bimolecular gas-phase exchange Zr(CH3)Cl3 + Al(CH3)3 → Zr(CH3)2Cl2 + Al(CH3)2Cl
functional: collision-limit rate theory on r2SCAN-D4//ωB97X-D3(BJ)
remark: not checked against measurements; no saddle was found, and the real rate may be far lower
log10 of an upper bound on the rate constant in cm³ molecule⁻¹ s⁻¹ (100 °C, high-pressure limit): -12.3
log10 of an upper bound on the rate constant in cm³ molecule⁻¹ s⁻¹ (200 °C, high-pressure limit): -11.5
log10 of an upper bound on the rate constant in cm³ molecule⁻¹ s⁻¹ (300 °C, high-pressure limit): -10.9
log10 of an upper bound on the rate constant in cm³ molecule⁻¹ s⁻¹ (400 °C, high-pressure limit): -10.5

bimolecular gas-phase exchange HfH3Cl + AlH3 → HfH4 + AlH2Cl
functional: collision-limit rate theory on PBE0-D3(BJ)//ωB97X-D3(BJ)
remark: not checked against measurements; no saddle was found, and the real rate may be far lower; the pair may be trapped as a complex
log10 of an upper bound on the rate constant in cm³ molecule⁻¹ s⁻¹ (100 °C, high-pressure limit): -18.2
log10 of an upper bound on the rate constant in cm³ molecule⁻¹ s⁻¹ (200 °C, high-pressure limit): -16.3
log10 of an upper bound on the rate constant in cm³ molecule⁻¹ s⁻¹ (300 °C, high-pressure limit): -15.1
log10 of an upper bound on the rate constant in cm³ molecule⁻¹ s⁻¹ (400 °C, high-pressure limit): -14.2

bimolecular gas-phase exchange ScCl3 + Ga(CH3)3 → Sc(CH3)Cl2 + Ga(CH3)2Cl
functional: collision-limit rate theory on PBE0-D3(BJ)//ωB97X-D3(BJ)
remark: not checked against measurements; no saddle was found, and the real rate may be far lower
log10 of an upper bound on the rate constant in cm³ molecule⁻¹ s⁻¹ (100 °C, high-pressure limit): -17.4
log10 of an upper bound on the rate constant in cm³ molecule⁻¹ s⁻¹ (200 °C, high-pressure limit): -15.4
log10 of an upper bound on the rate constant in cm³ molecule⁻¹ s⁻¹ (300 °C, high-pressure limit): -14.1
log10 of an upper bound on the rate constant in cm³ molecule⁻¹ s⁻¹ (400 °C, high-pressure limit): -13.2

the gas-phase ligand exchange Hf(CH3)2Cl2 + Al(CH3)3 → Hf(CH3)3Cl + Al(CH3)2Cl
functional: collision-limit rate theory on PBE0-D3(BJ)//ωB97X-D3(BJ)
remark: not checked against measurements; no saddle was found, and the real rate may be far lower; a second search found a slower path, over a saddle
log10 of an upper bound on the rate constant in cm³ molecule⁻¹ s⁻¹ (100 °C, high-pressure limit): -13.6
log10 of an upper bound on the rate constant in cm³ molecule⁻¹ s⁻¹ (200 °C, high-pressure limit): -12.5
log10 of an upper bound on the rate constant in cm³ molecule⁻¹ s⁻¹ (300 °C, high-pressure limit): -11.8
log10 of an upper bound on the rate constant in cm³ molecule⁻¹ s⁻¹ (400 °C, high-pressure limit): -11.3

gas-phase oxidative addition NbHCp2 + SiH2Cl2 → NbH2(SiHCl2)Cp2
functional: collision theory for hard spheres 5 Å across
remark: not checked against measurements; no saddle was found, and the real rate may be far lower; needs a change of spin, so may be far slower; may be far slower at low pressure
log10 of an upper bound on the rate constant in cm³ molecule⁻¹ s⁻¹ (100 °C, singlet path, high-pressure limit): -9.6
log10 of an upper bound on the rate constant in cm³ molecule⁻¹ s⁻¹ (200 °C, singlet path, high-pressure limit): -9.5
log10 of an upper bound on the rate constant in cm³ molecule⁻¹ s⁻¹ (300 °C, singlet path, high-pressure limit): -9.5
log10 of an upper bound on the rate constant in cm³ molecule⁻¹ s⁻¹ (400 °C, singlet path, high-pressure limit): -9.4

bimolecular gas-phase exchange Nb(CH3)2Cl3 + Al(CH3)3 → Nb(CH3)3Cl2 + Al(CH3)2Cl
functional: collision theory for hard spheres 5 Å across
remark: not checked against measurements; no saddle was found, and the real rate may be far lower
log10 of an upper bound on the rate constant in cm³ molecule⁻¹ s⁻¹ (100 °C, high-pressure limit): -9.5
log10 of an upper bound on the rate constant in cm³ molecule⁻¹ s⁻¹ (200 °C, high-pressure limit): -9.5
log10 of an upper bound on the rate constant in cm³ molecule⁻¹ s⁻¹ (300 °C, high-pressure limit): -9.4
log10 of an upper bound on the rate constant in cm³ molecule⁻¹ s⁻¹ (400 °C, high-pressure limit): -9.4

the gas-phase ligand exchange TiH2I2 + AlH3 → TiH3I + AlH2I
functional: collision-limit rate theory on ωB97M-V//ωB97X-D3(BJ)
remark: not checked against measurements; no saddle was found, and the real rate may be far lower; the pair may be trapped as a complex
log10 of an upper bound on the rate constant in cm³ molecule⁻¹ s⁻¹ (100 °C, high-pressure limit): -14.1
log10 of an upper bound on the rate constant in cm³ molecule⁻¹ s⁻¹ (200 °C, high-pressure limit): -12.9
log10 of an upper bound on the rate constant in cm³ molecule⁻¹ s⁻¹ (300 °C, high-pressure limit): -12.1
log10 of an upper bound on the rate constant in cm³ molecule⁻¹ s⁻¹ (400 °C, high-pressure limit): -11.6

gas-phase insertion Al(CH3CH(CH3)O)(CH3)2 + GeH2 → Al(CH3CH(CH3)O)(GeH2CH3)(CH3)
functional: collision theory for hard spheres 5 Å across
remark: not checked against measurements; no saddle was found, and the real rate may be far lower; may be far slower at low pressure
log10 of an upper bound on the rate constant in cm³ molecule⁻¹ s⁻¹ (100 °C, high-pressure limit): -9.5
log10 of an upper bound on the rate constant in cm³ molecule⁻¹ s⁻¹ (200 °C, high-pressure limit): -9.4
log10 of an upper bound on the rate constant in cm³ molecule⁻¹ s⁻¹ (300 °C, high-pressure limit): -9.4
log10 of an upper bound on the rate constant in cm³ molecule⁻¹ s⁻¹ (400 °C, high-pressure limit): -9.4

the gas-phase protolysis CoCl2 + (CH3)3CNH2 → Co((CH3)3CNH)Cl + HCl
functional: collision-limit rate theory on ωB97M-V//ωB97X-D3(BJ)
remark: this method missed its lab check on rates; no saddle was found, and the real rate may be far lower; the pair may be trapped as a complex
log10 of an upper bound on the rate constant in cm³ molecule⁻¹ s⁻¹ (100 °C, high-pressure limit): -21.3
log10 of an upper bound on the rate constant in cm³ molecule⁻¹ s⁻¹ (200 °C, high-pressure limit): -18.8
log10 of an upper bound on the rate constant in cm³ molecule⁻¹ s⁻¹ (300 °C, high-pressure limit): -17.2
log10 of an upper bound on the rate constant in cm³ molecule⁻¹ s⁻¹ (400 °C, high-pressure limit): -16.0

bimolecular gas-phase exchange ZrHF3 + AlH3 → ZrH2F2 + AlH2F
functional: collision-limit rate theory on CCSD(T)//ωB97X-D3(BJ)
remark: not checked against measurements; no saddle was found, and the real rate may be far lower; the pair may be trapped as a complex
log10 of an upper bound on the rate constant in cm³ molecule⁻¹ s⁻¹ (100 °C, high-pressure limit): -14.7
log10 of an upper bound on the rate constant in cm³ molecule⁻¹ s⁻¹ (200 °C, high-pressure limit): -13.4
log10 of an upper bound on the rate constant in cm³ molecule⁻¹ s⁻¹ (300 °C, high-pressure limit): -12.5
log10 of an upper bound on the rate constant in cm³ molecule⁻¹ s⁻¹ (400 °C, high-pressure limit): -11.9

bimolecular gas-phase exchange WH3(O)F + AlH3 → WH4(O) + AlH2F
functional: collision-limit rate theory on r2SCAN-D4//ωB97X-D3(BJ)
remark: not checked against measurements; no saddle was found, and the real rate may be far lower; the pair may be trapped as a complex
log10 of an upper bound on the rate constant in cm³ molecule⁻¹ s⁻¹ (100 °C, high-pressure limit): -10.7
log10 of an upper bound on the rate constant in cm³ molecule⁻¹ s⁻¹ (200 °C, high-pressure limit): -10.2
log10 of an upper bound on the rate constant in cm³ molecule⁻¹ s⁻¹ (300 °C, high-pressure limit): -10.0
log10 of an upper bound on the rate constant in cm³ molecule⁻¹ s⁻¹ (400 °C, high-pressure limit): -9.8

YCl3 + CH3OH → Y(CH3O)Cl2 + HCl (gas-phase protonolysis)
functional: collision-limit rate theory on ωB97M-V//ωB97X-D3(BJ)
remark: this method missed its lab check on rates; no saddle was found, and the real rate may be far lower; the pair may be trapped as a complex
log10 of an upper bound on the rate constant in cm³ molecule⁻¹ s⁻¹ (100 °C, high-pressure limit): -13.5
log10 of an upper bound on the rate constant in cm³ molecule⁻¹ s⁻¹ (200 °C, high-pressure limit): -12.6
log10 of an upper bound on the rate constant in cm³ molecule⁻¹ s⁻¹ (300 °C, high-pressure limit): -12.0
log10 of an upper bound on the rate constant in cm³ molecule⁻¹ s⁻¹ (400 °C, high-pressure limit): -11.6